Task: estimate the DFT-r2SCAN result for an O vacancy near the interface of amorphous HfO2 on amorphous InGa3Zn2O8 (6.3 Å into the amorphous InGa3Zn2O8 from interface 2, at a site bonded to 3 Ga + 1 Zn, Fermi level at the VBM of amorphous InGa3Zn2O8, against O2 molecules) (remark: one site in one model; not checked against measurements).
Answer: formation energy of the defect with charge q = +1 3.08 eV and formation energy of the defect with charge q = 0 3.90 eV

Task: estimate the r²SCAN+rVV10 result for methoxo(methyl)bis(methylcyclopentadienyl)hafnium adsorbed on a full inhibitor layer of trimethoxy(propyl)silane (bound by Si(nPr)(OMe)3 → SiC5H13O2* + CH2O* + ½ H2; 2.0 per nm²) on bare W(110) (1.48 nm² cell).
Answer: nearest-neighbour distance from the molecule's C to inhibitor H 2.64 Å, vertical distance of the precursor's Hf above the undisturbed layer's highest heavy atom 0.9 Å and Bader charge of the adsorbate 0.02 e

Q: What does r²SCAN+rVV10 give for an unsupported (001) nanosheet comprising 6 cationic layers of t-ZrO2 (P42/nmc) (H2O adsorbed on both surfaces at 4 per 26 Å² each, indexed to lattice parameters 3.6, 3.6 and 5.2 Å) (remark: not checked against measurements; it may have no barrier to the lower form; some molecules are loosely bound and turn easily; sensitive to the arrangement of H; only metastable)?
A: The abs. face-to-face vacuum-level offset is 0.02 eV and the ΔIP vs. bare film (bulk VBM reference, mean of both surfaces) is -0.59 eV.

Q: What does LAK on r²SCAN geometries give for an O atom (bonded to 1 In, 1 Ga and 1 Zn; to 2 In, 1 Ga and 1 Zn without the defect; 3.15 Å from the defect) at an O vacancy holding one H (charge -1; as H on metal; the missing O was bonded to 3 In and 1 Zn; nearest metals In at 1.7 Å, Zn at 2.1 Å, In at 2.5 Å, In at 2.6 Å and In at 3.4 Å) in non-crystalline In–Ga–Zn oxide with [In]:[Ga]:[Zn] = 5:1:3 (remark: such values missed their lab check; a learned potential made the glass; it may ionize in a larger cell; metals trap two of the electrons, and in HSE06 such forms are almost never as stable as charge +1)?
A: The ¹⁷O quadrupolar coupling constant C_Q is 5.59 MHz.

Q: What does rev-vdW-DF2//r²SCAN+rVV10 give for EtSH adsorbed on α-cristobalite SiO2(101) with 4.9 Si-CH3 per nm² (molecularly adsorbed at 0.61 per nm²) (remark: not checked against measurements)?
A: The adsorption energy, negative when adsorption is favourable is -0.31 eV.

Task: estimate the DFT-HSE06 result for a gallium monovacancy (V(Ga)) in wurtzite GaN (space group P63mc, No. 186) (charge -2, spin 1/2, about Cs symmetry, nucleus: Ga with 4 N at 1.92 to 1.95 Å, 1.93 Å from the atom with the most spin) (remark: the isotropic part lacks core polarization).
Answer: isotropic hf interaction constant a of ⁶⁹Ga -97.3 MHz and Ga-69 dipolar hyperfine constant A_dip (A∥ = A_iso + 2A_dip) 3.22 MHz

Task: estimate the PBE0-D3(BJ)/SMD//B3LYP-D4 result for the aqueous cleavage of the In-O bond of In(OH)2(H2O)-OGa(OH)2(H2O) (a cluster model of an oxide of In, Ga, Zn or Sn, such as IGZO or ITO) by HF2⁻ (explicit solvation by 3 further H2O, 1 mol dm⁻³ etchant, mechanism in which the metal first coordinates the new ligand) (remark: this method missed its lab check; includes the metal's uptake of water; the metal may hold too few waters; forms with a further bridge, which can be much lower, were left out).
Answer: G_rel of the reactant complex (RC) at 25 °C, with the infinitely separated reactants set to zero -48.2 kJ/mol, Gibbs energy at 25 °C of transition state 1 (In–F formation with In–O scission) with respect to the infinitely separated reactants -13.3 kJ/mol, Gibbs free energy at 25 °C of intermediate Int1 (after the metal binds a new ligand other than water, before bond cleavage) referenced to the infinitely separated reactants -60.8 kJ/mol, free energy of the second transition state (formation of the In–F bond) relative to the isolated reactants at 25 °C -29.1 kJ/mol, Gibbs energy of the 2nd intermediate with respect to the infinitely separated reactants at 25 °C (bond retained, new group other than water coordinated to the metal) -65.1 kJ/mol and G_rel of the 3rd TS (In-O bond-breaking step, T = 25 °C, zero at isolated reactants) -28.5 kJ/mol

Q: What does ωB97X-D3(BJ) give for gaseous InMe2(OiPr)⁺ (doublet, cation of: isopropoxodimethylindium)?
A: The distance from central In to ligand C is 2.091 Å, the In–O separation is 2.294 Å, the C–In–C angle is 164 degrees, the C-In-O bond angle (min.) is 97 degrees and the widest C–In–O angle is 99 degrees.

Q: What does DFT-HSE06 give for Cr(i) migration in wurtzite AlN (path: the lowest for long-range travel within one plane, charge +3) (remark: not checked against measurements)?
A: The E_m is 2.42 eV.

Task: estimate the r²SCAN-D4/SMD//B3LYP-D4 result for the aqueous cleavage of the In-O bond of In(OH)2(H2O)-OIn(OH)2(H2O) (a cluster model of In2O3) by H2O2 (keeping its O-O bond) (3 further explicit waters, etchant at 1 mol/L, a path on which the metal first binds the new group) (remark: this method missed its lab check; includes the metal's uptake of water; the metal may hold too few waters; forms with a further bridge, which can be much lower, were left out).
Answer: G_rel of the reactant complex (RC) at 25 °C, with the infinitely separated reactants set to zero -42.8 kJ/mol, Gibbs free energy change at 25 °C from the separated reactants to transition state 1 (In-O bond-forming step) -30.1 kJ/mol, Gibbs free energy at 25 °C of intermediate Int1 (after the metal binds a new ligand other than water, before bond cleavage) referenced to the infinitely separated reactants -43.3 kJ/mol, free energy of the second transition state (2 hydrogen transfers) with respect to the isolated reactants at 25 °C -48.5 kJ/mol, Gibbs energy of the 2nd intermediate with respect to the infinitely separated reactants at 25 °C (bond retained, new group other than water coordinated to the metal) -52.6 kJ/mol and G_rel of the 3rd TS (In-O bond-breaking step, T = 25 °C, zero at isolated reactants) -13.1 kJ/mol

Q: What does PBE0-D3(BJ)//ωB97X-D3(BJ) give for the gas-phase dissociative ionization e⁻ + SnF2(NH2)2 → SnF2(NH2) + NH2⁺ + 2 e⁻ (remark: not checked against measurements)?
A: The thermochemical onset at 0 K is 14.02 eV.

Task: estimate the transition-state theory on RPBE//r²SCAN+rVV10 result for the reaction SiHCl3(g) → SiHCl2* + Cl* (dissociative adsorption; the two halves go to facing atoms of two dimer rows) at whichever two nearby dimer atoms give the lowest path (bare Ge and bare Ge) on 2×1-reconstructed clean Ge(001) surface at +1.5% biaxial in-plane strain (2.64 nm² simulation cell) (remark: r2SCAN+rVV10 missed its lab check on barriers).
Answer: log10 of the reaction rate per free site in s⁻¹ from the gas at 1 Torr and 300 °C -4.9, log10 of the reaction rate per free site in s⁻¹ from the gas at 1 Torr and 400 °C -4.0 and log10 of the reaction rate per free site in s⁻¹ from the gas at 1 Torr and 500 °C -3.3

Task: estimate the DD-PBE0 on HSE06 geometries result for a vacancy of Si in β-Si3N4 (space group P63/m) (charge -3, spin 1/2, about Cs symmetry, nucleus: Si with 4 N at 1.65 to 1.78 Å, part of the defect, 1.65 Å from the atom with the most spin) (remark: the isotropic part lacks core polarization).
Answer: A_iso(²⁹Si) 30.1 MHz and silicon-29 dipolar hyperfine coupling constant (A∥ − A_iso)/2 -2.02 MHz

Task: estimate the r²SCAN-D4/SMD//B3LYP-D4 with no outer waters and a literature proton hydration energy result for the addition of H⁺ and Cl⁻ to neutral [VO2Cl(H2O)3] in water to form [VOCl2(OH)(H2O)2] with elimination of H2O (remark: not checked against measurements, and ωB97M-V/SMD's mean absolute error on binding constants is 8.1 log units).
Answer: logarithmic equilibrium constant log K at 25 °C 5.5

Q: What does DD-PBE0 on HSE06 geometries give for a gallium–oxygen divacancy (V(Ga)–V(O)) in beta-Ga2O3 (charge 0, spin 1/2, on the Ga site with 4 O at a mean 1.84 Å and the O site with 3 Ga at a mean 1.91 Å, about Cs symmetry, nucleus: Ga with 4 O at 1.81 to 1.89 Å, 3.29 Å from the atom with the most spin, mean of 2 alike) (remark: the isotropic part lacks core polarization)?
A: The isotropic hf interaction constant a of ⁶⁹Ga is -2.41 MHz and the Ga-69 dipolar hyperfine constant A_dip (A∥ = A_iso + 2A_dip) is 0.43 MHz.

Q: What does r²SCAN on PBEsol geometries give for Rh80B20 as a non-crystalline solid (melt-and-quench method) (remark: a learned potential made the glass)?
A: The DOS(E_F) is 1.1 states/(eV atom).

Task: estimate the scalar-relativistic CCSD(T) result for an isolated pair of neutral In and Te atoms (lowest electronic state found, relative to the separate atoms) (remark: not checked against measurements; less sure, as one determinant describes the pair poorly).
Answer: interatomic potential at 0.8 Å 731.6 eV

Q: What does ωB97M-V/SMD//B3LYP-D4 with no outer waters give for the aqueous equilibrium [SbCl3(H2O)] + Cl⁻ ⇌ [SbCl4(H2O)]⁻ (remark: this method missed its lab check; the method's mean absolute error on like measurements is 8.1 log units)?
A: The base-10 logarithm of the binding constant K at 25 °C is 3.9 and the standard molar Gibbs energy of reaction at 25 °C is -22.4 kJ/mol.

Q: What does HSE06 on r²SCAN+rVV10 geometries give for wurtzite Al0.75Sc0.25N containing 4.17 at.% indium relative to total cations (fully relaxed, one Al34Sc12In2N48 SQS, uniform switching through the layered hexagonal (P6_3/mmc) structure)?
A: The theoretical VBM–CBM gap (at the transition state) is 3.19 eV.

Task: estimate the r²SCAN+rVV10 with HSE06 band edges result for a tantalum atom occupying an aluminum lattice site (Ta(Al)) in Al1 Sb1 (space group F-43m, No. 216) (remark: such peaks were too low in GaN).
Answer: emission peak energy for radiative electron capture in charge state +1 1.20 eV

Q: What does ωB97M-V//ωB97X-D3(BJ) give for the gas-phase dissociation IrCp(CO)(NH3)⁻ (in loosely held pieces) → Ir(CO)(NH3)⁻ + Cp (remark: not checked against measurements)?
A: The ΔE_diss(0 K) is 3.02 eV.

Q: What does CCSD(T)//ωB97X-D3(BJ) give for gaseous Zn(allyl)Me (name: (allyl)(methyl)zinc) (remark: not checked against measurements; the ion is at best metastable)?
A: The adiabatic electron affinity EA_ad is -0.28 eV and the vertical photodetachment energy of the anion is 0.39 eV.

Q: What does DFT-r2SCAN give for F on O's site in amorphous In-Ga-Zn oxide (In:Ga:Zn = 2:3:1) (charge -1, as a fluoride ion, with two electrons trapped near it, with F bonded to Ga at 1.87 Å, In at 2.10 Å) (remark: a learned potential made the glass; in a larger cell the conduction band may take its electrons)?
A: The maximum harmonic wavenumber ν̃_max of the defect atoms, host held fixed is 494 cm^-1 and the Bader partial charge on that fluorine is -0.78 e.

Q: What does r²SCAN with HSE06 band edges give for a silicon interstitial (Si(i)) in zinc-blende BP (at the chemical-potential limit giving the lowest formation energy, Δμ(Si) = 0 eV (elemental reference)) (remark: a lower state may be missing; an unsure finite-size correction; not checked against measurements)?
A: The defect formation energy at the valence band maximum (q = +3) is 6.93 eV and the defect formation energy at the valence band maximum (q = +2) is 6.84 eV.